Simulation summary

According to r2SCAN ΔSCF on r2SCAN+rVV10 geometries, a surface Ru atom (bonded to 3 H and 9 Ru, and to C of the adsorbate; 0.2 Å above the adsorbate-free surface's top heavy atom) beside intact adsorbed CH3 on Ru(0001) with one fcc-bound H atom per top-layer Ru atom (adsorption density 0.99 nm⁻²) (remark: at best metastable, as a reacted form is lower) has a Ru 3d5/2 BE (vs. EF, one-point calibration to experiment) of 279.89 eV, a XPS chemical shift of Ru 3d5/2 from the substrate component of -0.10 eV, an initial-state component of the Ru 3d5/2 binding energy shift with respect to the substrate line of -0.12 eV and a ΔBE_final(Ru 3d5/2) vs. substrate peak of 0.02 eV.
According to optB88-vdW//rev-vdW-DF2, the reaction AlH(CH3)2Cl* → AlH(CH3)2* + Cl* on Al-terminated Ni2Al3(10-11) (remark: the same calculation in rev-vdW-DF2 missed its lab check; an earlier saddle may be higher) has an Ea from the adsorbed reactant of 0.16 eV.